First-principles data

scalar-relativistic CCSD(T) run on isolated system of one neutral argon atom and one neutral xenon atom, head-on approach along the lowest potential curve found, at the stated c.m. energy (remark: the same calculation in r2SCAN missed its lab check on noble gases' repulsion below 80 eV) finished: r_min at 1 eV = 2.711 Å, r_min at 3 eV = 2.372 Å, r_min at 10 eV = 1.967 Å, r_min at 30 eV = 1.569 Å, r_min at 100 eV = 1.189 Å, r_min at 300 eV = 0.875 Å
one-shot HSE06 on r2SCAN+rVV10 orbitals and geometries run on a free-standing (-111) film of 6 cation layers cut from monoclinic (P21/c) HfO2, bare, doped with 1 Zr for Hf per 44 Å² cell, dopants in the middle layers (remark: not checked against measurements; the k-mesh can miss a band edge) finished: ionisation energy on the higher-vacuum-level side = 7.60 eV, ionisation potential referenced to the lower of the two faces' vacuum levels = 7.57 eV, EEA on the high-vacuum-level side of the film = 2.30 eV, χ (surface with lower E_vac) = 2.27 eV, computed bandgap energy (counting any surface states) = 5.30 eV
transition-state theory on r2SCAN+rVV10 run on clean (111) facet of Cu, bis(ethylcyclopentadienyl)ruthenium adsorbed on a full inhibitor layer of ethanol (bound by EtOH → C2H5O* + ½ H2; 4.7 per nm²), surface cell area 1.48 nm², p = 10 Pa (remark: not checked against measurements; with estimated vibrations) finished: log10 θeq of the intact molecule at 250 °C, neglecting reactions = -9.6
r2SCAN-D4//ωB97X-D3(BJ) run on the gas-phase dissociative ionization e⁻ + IrCp(SMe2) → IrCp + Me2S⁺ + 2 e⁻ (remark: not checked against measurements; a ground state's spin is unsure) finished: 0 K thermochemical limit for the reaction = 10.66 eV
r2SCAN-D4//ωB97X-D3(BJ) run on gas-phase dissociative ionization e⁻ + Hf(NMe2) → Hf + NMe2⁺ + 2 e⁻ (remark: not checked against measurements; an atom's spin-orbit lowering may be too small; a ground state's spin is unsure; the ion is taken intact, though it has a lower isomer) finished: 0 K thermochemical limit for the reaction = 12.46 eV
r2SCAN run on am-InGaZnO4, O atom (bonded to 1 In, 1 Ga and 1 Zn; 3.21 Å from the defect) at an O vacancy holding one H (charge +1; as H on metal; the missing O was bonded to 2 Ga and 1 Zn; nearest metals Ga at 1.8 Å, Zn at 1.8 Å, Ga at 2.9 Å, Zn at 3.8 Å and Ga at 3.9 Å) (remark: such values missed their lab check; a learned potential made the glass) finished: oxygen-17 quadrupolar coupling C_Q = 5.06 MHz, EFG tensor asymmetry = 0.23
HSE06-D3(BJ)//r2SCAN+rVV10 run on amorphous SiO2 with 4.1 OH/nm², reaction O-H* + MoCl5 → O-MoCl4* + HCl at a full inhibitor layer of trimethoxy(phenyl)silane (bound by SiPh(OMe)3 + H* → SiC8H11O2* + CH4O; 2.1 per nm²), less one molecule per cell,, cell footprint 1.45 nm² (remark: not checked against measurements; one patch of a glass that a learned potential made; the reference layer relaxed to a lower form; the slab has a lower form) finished: energy of the transition state with respect to the separated reactants = -0.03 eV, barrier height measured from the adsorbed state = 1.30 eV, shift of the transition-state energy by the inhibitor, inhibited less uninhibited surface, each at its best site = 0.48 eV, energy of the adsorbed products relative to the separated reactants = -1.02 eV, overall reaction energy, separated reactants to separated products = -0.66 eV
transition-state theory with Eckart tunneling on PBE0-D3(BJ)//ωB97X-D3(BJ) run on the gas-phase silylation HfCl4 + SiH4 → Hf(SiH3)Cl3 + HCl (remark: not checked against measurements) finished: log10(k∞/cm³ molecule⁻¹ s⁻¹) at 100 °C = -37.9, log10(k∞/cm³ molecule⁻¹ s⁻¹) at 200 °C = -32.4, log10(k∞/cm³ molecule⁻¹ s⁻¹) at 300 °C = -28.8, log10(k∞/cm³ molecule⁻¹ s⁻¹) at 400 °C = -26.2
optB88-vdW//r2SCAN+rVV10 run on amorphous HfO2 with 6.7 OH/nm², methoxo(methyl)bis(methylcyclopentadienyl)hafnium adsorbed on a full inhibitor layer of bis(dimethylamino)dimethylsilane (bound by SiMe2(NMe2)2 + H* → SiC4H12N* + C2H7N; 1.7 per nm²), less one molecule per cell,, cell footprint 1.19 nm² (remark: not checked against measurements; one patch of a glass that a learned potential made) finished: adsorption energy for molecular (undissociated) adsorption, negative if favourable = -1.71 eV
PBEsol (partly with r2SCAN force constants) + T-matrix and Boltzmann transport run on cubic boron arsenide (F-43m), Ge substitutional on As, charge state -1, free-carrier scattering neglected, defect concentration 1 × 10²⁰ cm⁻³ (remark: the same calculation in r2SCAN missed its lab check on dopants that give free carriers; the change in the bonds probably reaches beyond the atoms calculated) finished: decrease in the lattice contribution to the thermal conductivity at 300 K = 38 %, defect contribution to the thermal resistivity at 300 K = 0.49 m K/kW
ωB97X-D3(BJ) run on gaseous RuHF3⁻, quartet, anion of: trifluorohydridoruthenium finished: interatomic distance d(Ru-H) = 1.630 Å, smallest ruthenium–fluorine internuclear separation (central atom to ligand) = 1.899 Å, center-to-ligand d_max(Ru–F) = 1.981 Å, θ_min(F–Ru–F) = 93 degrees, largest angle subtended at Ru by two F atoms = 171 degrees, minimum F-Ru-H angle = 89 degrees
r2SCAN run on beta-Si3N4 (P63/m), Mg on Si's site, charge -2, Cs symmetry, atom: the defect's Mg, with 4 N as neighbours finished: Einstein wavenumber ν̃_E in the stiffest direction with the remaining atoms held fixed = 493 cm-1, ν̃_E (intermediate-stiffness axis, all other atoms fixed) = 454 cm-1, lowest vibrational wavenumber from the single-atom partial Hessian (all other atoms frozen) = 422 cm-1
LAK on r2SCAN geometries run on P42/mnm phase of SnO2 containing 1.1×10²¹ silicon atoms per cm³ in place of 4.17% of its tin atoms, periodically repeated neutral dopants, lattice constants fixed at the undoped r2SCAN values, no SOC (remark: not checked against measurements) finished: doping shift ΔEv of the lowest-energy component of the split VB edge = -0.270 eV, spectral weight of the lowest sublevel of the split valence band edge = 13 %, energy shift upon doping of the second-lowest component of the split valence band maximum = 0.162 eV, VBM spectral weight (second split component from the bottom) = 84 %
HSE06-D3//r2SCAN+rVV10 run on phenol adsorbed on a free monolayer of MoS2, coverage 0.72 per nm², intact (remark: not checked against measurements) finished: adsorption energy, negative when adsorption is favourable = -0.77 eV
HSE06 run on dangling bond on an N atom bonded to two Al and one Ga, near Si3N4/polar-Al0.25Ga0.75N interfaces, 1.0 Å deep in Al0.25Ga0.75N, interface 2, N-face (000-1) Al0.25Ga0.75N/Si3N4 (remark: one site in one model) finished: total spin moment in charge state 0 = 1 Bohr magnetons, closest-neighbor bond length of the N atom, to Al, charge state 0 = 1.882 Å, atomic charge of N in the intrinsic atomic orbital basis, charge state 0 = -0.69 e, peak single-atom spin from Hirshfeld population analysis, on N, in the 0 charge state = 0.72 Bohr magnetons
PBEsol on HSE06 geometries run on zinc-blende gallium arsenide (F-43m), vacancy on the As sublattice, charge 0, spin 1/2, about Cs symmetry, nucleus: As with 4 Ga at 2.44 to 2.48 Å, 2.48 Å from the atom with the most spin, mean of 2 alike (remark: this charge is never the stable one; the isotropic part lacks core polarization; in a test radical the isotropic part was over 25% off the all-electron value) finished: ⁷⁵As isotropic hfcc = 111 MHz, b(⁷⁵As) (anisotropic hf term, A∥ = a + 2b) = 15.5 MHz
vdW-DF2 run on NH3 adsorption complex on clean Nb(110), molecular adsorption, coverage 0.81 nm⁻² finished: shortest adsorbate–surface N–Nb distance = 2.43 Å
ωB97M-V//ωB97X-D3(BJ) run on the gas-phase dissociative electron attachment e⁻ + MoF2Cl → MoFCl⁻ + F (remark: not checked against measurements) finished: 0 K thermochemical limit for the reaction = 3.49 eV
LAK + defect scattering theory run on Al2Sc (Fd-3m), Cl on Sc's site (remark: not checked against measurements) finished: Δρ0/c in the dilute limit = 30.6 μΩ cm per at.%
PBEsol ΔSCF on r2SCAN+rVV10 geometries run on O-terminated TiN(111) (1 ML of O on the sites of the next N layer, with H on one third of the O atoms), C atom (in C8H27MoN4; bonded to 3 H and N; one of 8 alike) of reacted Mo(NMe2)4 (turned into C8H27MoN4 (with H3 from the slab, on O)), at a coverage of 1.08/nm² (remark: not checked against measurements; an idealized termination; other products may be lower; the hole is probably overscreened in this small cell) finished: core-level C 1s binding-energy shift (relative to C bonded to 3 H and N in gaseous Mo(NMe2)4, after adding the adsorbate-free surface's work function) = -0.69 eV
rev-vdW-DF2 run on SiH4 adsorbed on Ru(0001)-(2×2)-O with 0.25 ML O in hcp hollows, coverage 0.99 per nm², reacted: split into SiH2 (on Ru) and 2 × H (on Ru), 2 Si-H bonds opened finished: shortest adsorbate–surface Si–Ru distance = 2.34 Å
RPBE run on single Ir adatom on the Ir_0.75Pd_0.25 surface alloy on Ir(111) (alloyed in the top layer only) (remark: the same calculation in r2SCAN+rVV10 missed its lab check on metal adatoms; the added element's arrangement is assumed) finished: adsorption energy referenced to the isolated gas-phase atom (negative if bound) = -5.114 eV
transition-state theory on rev-vdW-DF2//r2SCAN+rVV10 run on a-Al2O3 substrate with 7.2 OH per nm² after the Ru(PhEt)(Et-chd) precursor has reacted with a surface O-H group to give bound O-Ru(PhEt)(Et-chd·H), reaction Ru(PhEt)(Et-chd·H)* + H2 → RuH(PhEt)* + Et-chd·H2, surface cell area 1.11 nm², p = 10 Pa (remark: not checked against measurements; a higher saddle may lie on the way; a lower path may exist; its electronic state is in doubt; one patch of a glass that a learned potential made; the slab has a lower form; with estimated vibrations) finished: log10 of the rate constant from the adsorbed state in s⁻¹ at 250 °C = -2.5
rev-vdW-DF2 run on the reaction CH3C(O)CHC(CH2)O* → CH3CCHC(CH2)O* + O* on Co/Si-terminated CoSi(100) precovered with 15.4 Si per nm², 1.17 nm² cell (remark: this method missed its lab check on clean surfaces' barriers; the surface itself rearranges; the layer rearranges into a higher form than its reference, and a lower one may exist) finished: Ea,rev (from separately adsorbed products) = 1.60 eV, transition-state destabilisation relative to the clean surface, both energies referenced to the gas (positive = less stable) = -0.93 eV